zinc-blende GaAs (F-43m), interstitial Au, charge +1, no free-carrier scattering, 1e20 defects/cm³
functional: r²SCAN + T-matrix and Boltzmann transport
remark: this method missed its lab check on dopants that give free carriers; the defect's scattering is probably a little low
phonon thermal conductivity degradation (T = 300 K): 60 %
extra thermal resistivity at room temperature: 35 m K/kW

germanium-I, interstitial P (P$_\text{i}$), [defect] = 1×10²⁰ cm⁻³, q = -1, ignoring scattering from mobile carriers
functional: r²SCAN + T-matrix and Boltzmann transport
remark: this method missed its lab check on dopants that give free carriers; rough, as its electronic state depends on the k-points; rough, as an atom is too loosely held to be harmonic; sensitive to a small gap between the defect's levels
phonon thermal conductivity degradation (T = 300 K): 43 %
extra thermal resistivity at room temperature: 12 m K/kW

indium gallium zinc oxide (ZnInGaO$_4$) (R3m, rhombohedral), Pb substituting for In (Pb$_\text{In}$), modeled as ordered, 1 x 10^20 defects per cm^3 of charge +1, ignoring phonon scattering by free carriers, mean over all directions
functional: HSE06 (partly with r²SCAN force constants) + T-matrix and Boltzmann transport
remark: the same calculation in r2SCAN missed its lab check on dopants that give free carriers; the defect's scattering is probably a little low; the real, disordered material conducts heat much less well; probably a little high, from the phonon mesh
phonon thermal conductivity degradation (T = 300 K): 12 %
extra thermal resistivity at room temperature: 5.7 m K/kW

monoclinic ZrO2 (P21/c), C on O's site, threefold O site, charge -2, no free-carrier scattering, 1e20 defects/cm³, averaged over directions
functional: HSE06 (partly with r²SCAN force constants) + T-matrix and Boltzmann transport
remark: the same calculation in r2SCAN missed its lab check on dopants that give free carriers; the defect's scattering is probably a little low; the host's anharmonic force constants fit less well than usual
phonon thermal conductivity degradation (T = 300 K): 14 %
extra thermal resistivity at room temperature: 15 m K/kW

alpha-Ga2O3 (R-3c), N on O's site, charge +5, N relaxed off the site, like an interstitial beside a vacancy, no free-carrier scattering, 1e20 defects/cm³, averaged over directions
functional: r²SCAN + T-matrix and Boltzmann transport
remark: this method missed its lab check on dopants that give free carriers; the defect's scattering is probably a little low
phonon thermal conductivity degradation (T = 300 K): 36 %
extra thermal resistivity at room temperature: 35 m K/kW

C (Fd-3m), Sr on C's site, charge +1, 3 unpaired electrons, no free-carrier scattering, 1e20 defects/cm³
functional: PBEsol (partly with r²SCAN force constants) + T-matrix and Boltzmann transport
remark: the same calculation in r2SCAN missed its lab check on dopants that give free carriers; leaves out scattering by the defect's spin or reorientation; from a small supercell, whose images affect the defect strongly
phonon thermal conductivity degradation (T = 300 K): 83 %
extra thermal resistivity at room temperature: 2.1 m K/kW

aluminum antimonide (AlSb) (F$\bar{4}$3m, cubic), Hf substituting for Al (Hf$_\text{Al}$), [defect] = 1×10²⁰ cm⁻³, q = +1, ignoring scattering from mobile carriers
functional: PBEsol (partly with r²SCAN force constants) + T-matrix and Boltzmann transport
remark: the same calculation in r2SCAN missed its lab check on dopants that give free carriers; the defect's scattering is probably a little low
phonon thermal conductivity degradation (T = 300 K): 63 %
extra thermal resistivity at room temperature: 42 m K/kW

zinc-blende GaSb (F-43m), Cu on Ga's site, charge -2, no free-carrier scattering, 1e20 defects/cm³
functional: PBEsol (partly with r²SCAN force constants) + T-matrix and Boltzmann transport
remark: the same calculation in r2SCAN missed its lab check on dopants that give free carriers; the defect's scattering is probably a little low; the host's gap nearly or wholly closes in this functional
phonon thermal conductivity degradation (T = 300 K): 19 %
extra thermal resistivity at room temperature: 7.7 m K/kW

β-silicon nitride (P6$_3$/m, hexagonal), Al substituting for Si (Al$_\text{Si}$), neutral defect, S = 1/2, concentration 1 × 10²⁰ cm⁻³, directionally averaged
functional: r²SCAN + T-matrix and Boltzmann transport
remark: this method missed its lab check; leaves out scattering by the defect's spin or reorientation; this method makes the pure crystal's conductivity far too high; a defect's relative effect may be much too large; sensitive to a small gap between the defect's levels
phonon thermal conductivity degradation (T = 300 K): 39 %